Simulation summary

Compound  System  Theory  Remark  Result
interstitial O in amorphous InGaZnO4 of low density (5.53 g/cm³)  at a site where it rests at charge 0 as a peroxide ion, with O bonded to Ga at 1.91 Å, Zn at 2.02 Å, and O bonded to Zn at 1.90 Å, In at 2.20 Å  HSE06 (relaxed in HSE06)  a learned potential made the glass; not checked against measurements, and a related check on crystals missed; one site in one model; includes a lasting rearrangement of the glass; a lower form of another sort isn't counted  effective correlation energy U -0.80 eV
C dangling bond (backed by three Si, a C adatom on the hollow site) near the interface of SiO2 on the polar faces of 4H-SiC (model 3)  0.4 Å from interface 1 on the amorphous SiO$_2$ side, Si-face (0001) 4H-SiC/SiO$_2$ interface  HSE06  one site in one model; this method missed its lab check  effective correlation energy U_eff at charge state 0 1.97 eV
single N-for-O substitution in an amorphous oxide with cation composition In:Ga:Zn = 2:1:1  original O-site coordination: 1 Ga + 2 In at 1.87, 2.05 and 2.14 Å, respectively  DD-PBE0  a learned potential made the glass; not checked against measurements, and a related check on crystals missed; a single hole may be bound too weakly; one site in one model  effective correlation energy U 1.00 eV
an interstitial O2 molecule in amorphous In-Ga-Zn oxide (In:Ga:Zn = 2:3:1)  at a site beside a void where it rests at charge 0 as a triplet O2 molecule, with O bonded to In at 2.56 Å, and O bonded to no metal  HISS  a learned potential made the glass; not checked against measurements, and a related check on crystals missed; one site in one model  effective correlation energy U -0.09 eV
H interstitial close to the Si(110)/SiO$_2$ interface  2.2 Å into the Si from interface 1, bonded to 2 Si at charge +1, bonded to 1 Si at charge -1  HISS  one site in one model; the same calculation in HSE06 missed its lab check  effective correlation energy U_eff at charge state 0 -0.57 eV